Computed values

Task: estimate the rev-vdW-DF2 result for trigonal TeAsBr (P3m1, #156).
Answer: mean atomic volume 28.7 Å³/atom

Task: estimate the r2SCAN+D3(BJ) result for C6H6INO (P21) (at 0.5 GPa).
Answer: mean atomic volume 10.9 Å³/atom

Task: estimate the PBEsol result for monoclinic MnFe₂Ni₈ (C2/m, #12) (ε = +3.6% along [100], all other strain components zero).
Answer: mean nearest-neighbor separation 2.457 angstrom, d_min(Fe–first shell) 2.440 angstrom and maximum first-shell Fe–neighbour separation r_max 2.582 angstrom

Q: What does PBEsol give for orthorhombic Pt₃Zn₇ (Amm2, #38)?
A: The mean atomic volume is 14.0 Å³/atom.

Q: What does TPSS give for copper(II) aluminate spinel (+1% [001] uniaxial strain)?
A: The magnetization M is 0.14 Bohr magnetons per atom.

Task: estimate the HSE06 result for monoclinic Pd₂AlGe (P2₁/c, #14) (lattice parameters set to Pd₂AlSn values).
Answer: DOS near EF (about ±0.4 eV) 0.259 states/eV per atom

Task: estimate the PBEsol result for LaY4 (R-3m) (remark: without LO-TO splitting).
Answer: highest-frequency Γ mode without LO–TO splitting 134 cm⁻¹

Task: estimate the r2SCAN result for Cu2Al3 (P-3m1) (+2.4% uniaxial strain along [1-100]).
Answer: DOS near EF (about ±0.2 eV) 0.231 states/eV per atom, energy relative to the unstrained structure 3.404 meV atom⁻¹ and axial stress under uniaxial loading (tensile positive) 3.111 GPa

Q: What does PBEsol give for tetragonal SrRu₂Ge₂ (I4/mmm, #139)?
A: The DOS near EF (about ±0.2 eV) is 0.467 states/eV per atom, the isotropic shear modulus μ (Hill approximation) is 55.59 GPa, the E_Hill is 138.7 GPa, the elastic stiffness coefficient c11 is 179.4 GPa, the elastic stiffness coefficient c12 is 53.96 GPa and the elastic stiffness coefficient c13 is 61.87 GPa.

Task: estimate the LDA result for trigonal Sn₄Cd₂STe₅ (P3m1, #156).
Answer: DOS near EF (about ±0.4 eV) 0.200 states/eV per atom

Q: What does PBEsol give for Mn3TeO6 (R-3) (remark: doubtful: two programs disagree under PBEsol)?
A: The power reflection coefficient at 589 nm is 13.77 %, the optical constant n at 589 nm is 2.027 and the k (589 nm) is 0.490.

Q: What does r2SCAN give for Ba2ZnAsBi (P21/m) (-2% biaxial strain in the (010) plane)?
A: The mean atomic volume is 35.2 Å³/atom.

Task: estimate the rVV10 result for CFN (I4mm).
Answer: mean atomic volume 15.8 Å³/atom

Q: What does r2SCAN give for CrRuIrGa (R3m) (-2% uniaxial strain along [1-100])?
A: The magnetization M is 0.00 Bohr magnetons per atom.

Task: estimate the rev-vdW-DF2 result for trigonal InGa₇Se₇S (P3m1, #156) (at 4.5 GPa).
Answer: mean atomic volume 22.6 Å³/atom

Q: What does r2SCAN give for C49 zirconium disilicide (+2% equibiaxial strain in (010), other strain components zero)?
A: The DOS near EF (about ±0.2 eV) is 0.246 states/eV per atom, the energy relative to the unstrained structure is 14.03 meV atom⁻¹ and the average in-plane stress (tensile positive) is 6.435 GPa.